{"formula": "Ru3GaGe2 (131)", "sg": "Cmmm, No. 65", "xc": "PET-MAD, on structures that it relaxed and DFT didn't", "remark": "on (131), C next to Ga and Ru, O to Ge and Ru", "MLIP energy of adjacent coadsorbed CO fragments (MLIP-relaxed structures) [eV]": 0.36}
{"formula": "Fe5Co4", "sg": "I4/mmm, No. 139", "xc": "r2SCAN", "net magnetization [μ_B/atom]": 2.44}
{"formula": "NiSn", "sg": "C2/m", "case": "(100) surface", "xc": "r2SCAN", "remark": "on the first side of (100), S next to Ni and Sn, H to Ni", "r²SCAN co-adsorption energy of adjacent H2S fragments [eV]": -0.79}
{"formula": "Zn2As2O7", "sg": "P21/c", "xc": "r2SCAN", "shear elastic modulus [GPa]": 41, "elastic modulus [GPa]": 107}